Calculated properties

Compound  Space group  Case  Method  Remark  Result
RbSr2O6At  R-3  -  r²SCAN  -  lowest Γ-point phonon frequency excluding acoustic modes (imaginary reported as negative) 84.41 cm^-1; direction-averaged optical dielectric constant 3.257; static refractive index n(0) averaged over directions 1.805; birefringence (ne − no) 0.043
Au5Ge  C2/m  -  LDA (VWN)  -  calculated Eg 0.00 eV
YHBrI  P6₃mc, no. 186  -2% strain applied along the [0001] axis  rVV10  -  mean atomic volume 24.2 Å³/atom
ZnAlNO  Pmc2₁, no. 26  -  MACE-MPA-0 (machine-learned potential)  -  formation energy from the elements -1.58 eV per atom
titanium palladium germanide TiPdGe  P6̄2m, no. 189  -0.5% strain applied along the [112̄0] axis  PET-OMat-S (machine-learned potential)  without LO-TO splitting  top zone-centre optical mode 247 cm^-1
ordered CdS₀.₆Te₀.₄  I4̄m2, no. 119  -0.75% strain applied along the [001] axis  r²SCAN  -  elastic strain energy 0.109 meV/atom; longitudinal stress in uniaxial tension (+) or compression (−) -0.157 GPa
cadmium zinc oxide Cd₂Zn₅O₇  R3m, no. 160  -  GGA-PBEsol  -  lowest Γ-point phonon frequency excluding acoustic modes (imaginary reported as negative) 25.84 cm^-1
Mn2CoSn  F-43m  +2% biaxial strain in the (111) plane  r²SCAN  -  calculated Eg 0.00 eV
ordered RhAsSe₀.₂₅S₀.₇₅  R3, no. 146  -  r²SCAN+rVV10  doubtful: it includes the strain energy of another functional's geometry  formation energy from the elements -0.75 eV per atom
ordered Sn₀.₁₂₅Si₀.₈₇₅  Pmm2, no. 25  at a pressure of 0.5 GPa  HSE12  -  calculated lowest direct bandgap 1.142 eV
CrPdFe3Ni  R3m  -  r²SCAN  -  magnetization M 2.26 μB per atom
TiVMoPt  F-43m  -  MACE-MPA-0 (machine-learned potential)  -  modulus of rigidity (Hill average) 76.97 GPa; E_VRH 207.6 GPa; elastic stiffness coefficient c11 327.2 GPa; elastic stiffness coefficient c12 178.3 GPa; elastic stiffness coefficient c44 78.69 GPa; VRH Poisson's ratio 0.348